Calculated properties

| formula | theory | remark | surface stress change [N/m] |
|---|---|---|---|
| Si(111) terminated with 2/3 Cl and 1/3 NC | PBEsol | counted from the hydrogen-terminated face | -0.194 |
| Si(111) with coverages θ_H = 2/3 and θ_Br = 1/3 at strain ε = +0.5% | PBEsol | counted from the hydrogen-terminated face | 0.0755 |
| equimolar mixed monolayer of CN, F and P chemisorbed on C-terminated 3C-SiC(111) strained by −0.7% | PBEsol | counted from the hydrogen-terminated face | -4.41 |
| ⅓ CH3 + ⅓ F + ⅓ H on Si(111) at −1.5% strain | PBEsol | counted from the hydrogen-terminated face | 0.0290 |
| +0.8% strained 3C-SiC(111) with a mixed 2:1 H/CF₃ termination on its C face | PBEsol | counted from the hydrogen-terminated face | -0.520 |
| ⅔ Br + ⅓ I on the Si face of 3C-SiC(111) at +3% strain | PBEsol | counted from the hydrogen-terminated face | -7.54 |
| diamond (111) with mixed F/H/N termination (1/3 ML each) under −1% strain | Our DFT code (LDA) | counted from the hydrogen-terminated face | 5.66 |
| Si(111) terminated with 2/3 F and 1/3 SH | PBEsol | counted from the hydrogen-terminated face | -0.131 |
| (111) silicon face of cubic SiC strained by +3% and functionalized with one-third of a monolayer each of chlorine, hydrogen and NH₂ groups | Our DFT code (LDA) | counted from the hydrogen-terminated face | -0.450 |
| ⅔ CN + ⅓ CH3 on the Si face of 3C-SiC(111) | VASP (PBE) | counted from the hydrogen-terminated face | -4.27 |
| I/OH-functionalized Si(111) (I:OH = 2:1, ε = +3%) | Our DFT code (LDA) | counted from the hydrogen-terminated face | -0.208 |
| Si-polar (111) surface of zinc-blende SiC at +2.5% applied strain with NC grafted on two-thirds of the sites and CF₃ on the rest | VASP (PBE) | counted from the hydrogen-terminated face | -8.81 |
| ⅔ Br + ⅓ Cl on the Si face of 3C-SiC(111) at −2.5% strain | VASP (PBE) | counted from the hydrogen-terminated face | -10.7 |
| Si-terminated 3C-SiC(111) with 1/3 ML each of As, CCH and H under −3% strain | PBEsol | counted from the hydrogen-terminated face | -0.246 |
| Ge(111) with coverages θ_Cl = 2/3 and θ_As = 1/3 at strain ε = +3% | VASP (PBE) | counted from the hydrogen-terminated face | 0.520 |
| Si-face 3C-SiC(111) terminated with 2/3 ML CN and 1/3 ML Sb | Our DFT code (LDA) | counted from the hydrogen-terminated face | -5.10 |
| functionalized Ge(111) (θ_As = θ_CN = θ_P = 1/3) | PBEsol | counted from the hydrogen-terminated face | 2.38 |
| (111)-oriented germanium with a mixed monolayer (⅓ Cl, ⅔ CH₃) under an applied strain of +1.2% | Our DFT code (LDA) | counted from the hydrogen-terminated face | 0.0599 |
| 2:1 mixed CH₃/SiH₃ monolayer on −1.6% strained Si(111) | Our DFT code (LDA) | counted from the hydrogen-terminated face | -0.342 |
| ⅓ CH3 + ⅓ OH + ⅓ SiH3 on Si(111) at −1% strain | Our DFT code (LDA) | counted from the hydrogen-terminated face | 0.200 |
| −2.5% strained diamond (111) with a mixed 2:1 H/CN termination | Our DFT code (LDA) | counted from the hydrogen-terminated face | -0.869 |
| −2%-strained Si(111) terminated with H, OH and SH in a 1:1:1 ratio | PBEsol | counted from the hydrogen-terminated face | 0.243 |
| (2/3 CN + 1/3 Sb)/3C-SiC(111) (Si face, ε = −0.5%) | PBEsol | counted from the hydrogen-terminated face | -5.28 |
| I/OCH₃-functionalized Si(111) (I:OCH₃ = 2:1, ε = −1.5%) | Our DFT code (LDA) | counted from the hydrogen-terminated face | -0.920 |